| compound | space group | method | lowest ω_opt(Γ) (< 0 if imaginary) [cm⁻¹] |
|---|---|---|---|
| Zr4NbPd3 | #123 | PBEsol | 49.32 |